tetragonal InMg2AgTe4 [No. 121], holes / r²SCAN with spin–orbit coupling / thermoelectric power at 600 K and a carrier density of 1e+18 cm⁻³ 610 uV/K / thermoelectric power at 600 K and a carrier density of 1e+19 cm⁻³ 412 uV/K / thermoelectric power at 600 K and a carrier density of 1e+20 cm⁻³ 223 uV/K / thermoelectric power at 600 K and a carrier density of 1e+21 cm⁻³ 83 uV/K
orthorhombic strontium metaniobate (SrNb2O6) [No. 55], electrons / r²SCAN with spin–orbit coupling / thermoelectric power at 600 K and a carrier density of 1e+18 cm⁻³ -599 uV/K / thermoelectric power at 600 K and a carrier density of 1e+19 cm⁻³ -401 uV/K / thermoelectric power at 600 K and a carrier density of 1e+20 cm⁻³ -212 uV/K / thermoelectric power at 600 K and a carrier density of 1e+21 cm⁻³ -67 uV/K
orthorhombic ReLi5N4 [No. 59], electrons / r²SCAN with spin–orbit coupling / thermoelectric power at 600 K and a carrier density of 1e+18 cm⁻³ -692 uV/K / thermoelectric power at 600 K and a carrier density of 1e+19 cm⁻³ -494 uV/K / thermoelectric power at 600 K and a carrier density of 1e+20 cm⁻³ -299 uV/K / thermoelectric power at 600 K and a carrier density of 1e+21 cm⁻³ -130 uV/K
3R-tungsten(IV) sulfide [No. 160], holes / r²SCAN with spin–orbit coupling (remark: The undoped crystal's own electrons and holes change the coefficient by 10 μV/K or more up to 10¹⁸ per cm³ at 900 K, and the second set's often at heavier doping and lower temperature too. Those values hang on the gap, and on giving electrons and holes the same relaxation time. r2SCAN usually makes a gap too narrow. HSE06 gives these bands a gap of 1.45 eV) / thermoelectric power at 600 K and a carrier density of 1e+18 cm⁻³ 531 uV/K / thermoelectric power at 600 K and a carrier density of 1e+19 cm⁻³ 334 uV/K / thermoelectric power at 600 K and a carrier density of 1e+20 cm⁻³ 153 uV/K / thermoelectric power at 600 K and a carrier density of 1e+21 cm⁻³ 60 uV/K
YCuS2 [P212121], electrons / HSE06 with spin–orbit coupling / thermoelectric power at 600 K and a carrier density of 1e+18 cm⁻³ -528 uV/K / thermoelectric power at 600 K and a carrier density of 1e+19 cm⁻³ -333 uV/K / thermoelectric power at 600 K and a carrier density of 1e+20 cm⁻³ -161 uV/K / thermoelectric power at 600 K and a carrier density of 1e+21 cm⁻³ -90 uV/K
Sc4O4Se3 [Amm2], electrons / r²SCAN with spin–orbit coupling (remark: The undoped crystal's own electrons and holes change the coefficient by 10 μV/K or more up to 10¹⁸ per cm³ at 900 K, and the second set's often at heavier doping and lower temperature too. Those values hang on the gap, and on giving electrons and holes the same relaxation time. r2SCAN usually makes a gap too narrow. HSE06 gives these bands a gap of 1.39 eV) / thermoelectric power at 600 K and a carrier density of 1e+18 cm⁻³ -594 uV/K / thermoelectric power at 600 K and a carrier density of 1e+19 cm⁻³ -396 uV/K / thermoelectric power at 600 K and a carrier density of 1e+20 cm⁻³ -199 uV/K / thermoelectric power at 600 K and a carrier density of 1e+21 cm⁻³ -37 uV/K
monoclinic SnGe2F8 [No. 12], electrons / HSE06 with spin–orbit coupling / thermoelectric power at 600 K and a carrier density of 1e+18 cm⁻³ -703 uV/K / thermoelectric power at 600 K and a carrier density of 1e+19 cm⁻³ -504 uV/K / thermoelectric power at 600 K and a carrier density of 1e+20 cm⁻³ -306 uV/K / thermoelectric power at 600 K and a carrier density of 1e+21 cm⁻³ -115 uV/K
tetragonal In3Rh [No. 136], electrons / HSE06 with spin–orbit coupling / thermoelectric power at 600 K and a carrier density of 1e+18 cm⁻³ -4 uV/K / thermoelectric power at 600 K and a carrier density of 1e+19 cm⁻³ -4 uV/K / thermoelectric power at 600 K and a carrier density of 1e+20 cm⁻³ -4 uV/K / thermoelectric power at 600 K and a carrier density of 1e+21 cm⁻³ -4 uV/K
monoclinic Mo2Er2C3 [No. 12], holes / r²SCAN with spin–orbit coupling (remark: The undoped crystal's own electrons and holes change the coefficient by 10 μV/K or more up to 10²¹ per cm³ at 300 K, up to 10²¹ at 600 K and up to 10²¹ at 900 K, and the second set's often at heavier doping and lower temperature too. Those values, of which some even have their sign reversed, hang on the overlap, and on giving electrons and holes the same relaxation time. r2SCAN can close a real gap) / thermoelectric power at 600 K and a carrier density of 1e+18 cm⁻³ -15 uV/K / thermoelectric power at 600 K and a carrier density of 1e+19 cm⁻³ -15 uV/K / thermoelectric power at 600 K and a carrier density of 1e+20 cm⁻³ -14 uV/K / thermoelectric power at 600 K and a carrier density of 1e+21 cm⁻³ -7 uV/K
rhombohedral Ru3Zr2Sb2 [No. 160], holes / r²SCAN with spin–orbit coupling (remark: The undoped crystal's own electrons and holes change the coefficient by 10 μV/K or more up to 10¹⁸ per cm³ at 600 K and up to 10¹⁹ at 900 K, and the second set's often at heavier doping and lower temperature too. Those values hang on the gap, and on giving electrons and holes the same relaxation time. HSE06 gives these bands a gap of 1.15 eV) / thermoelectric power at 600 K and a carrier density of 1e+18 cm⁻³ 548 uV/K / thermoelectric power at 600 K and a carrier density of 1e+19 cm⁻³ 373 uV/K / thermoelectric power at 600 K and a carrier density of 1e+20 cm⁻³ 194 uV/K / thermoelectric power at 600 K and a carrier density of 1e+21 cm⁻³ 68 uV/K
tetragonal Cu2CaO2 [No. 141], electrons / HSE06 with spin–orbit coupling / thermoelectric power at 600 K and a carrier density of 1e+18 cm⁻³ -427 uV/K / thermoelectric power at 600 K and a carrier density of 1e+19 cm⁻³ -236 uV/K / thermoelectric power at 600 K and a carrier density of 1e+20 cm⁻³ -85 uV/K
PtP2O7 [P21/c], electrons / r²SCAN with spin–orbit coupling / thermoelectric power at 600 K and a carrier density of 1e+18 cm⁻³ -660 uV/K / thermoelectric power at 600 K and a carrier density of 1e+19 cm⁻³ -462 uV/K / thermoelectric power at 600 K and a carrier density of 1e+20 cm⁻³ -269 uV/K / thermoelectric power at 600 K and a carrier density of 1e+21 cm⁻³ -122 uV/K